Computed values

Q: What does PBEsol give for Gd₂Ni₈SiGe in #71?
A: The magnetization M is 1.18 μB per atom.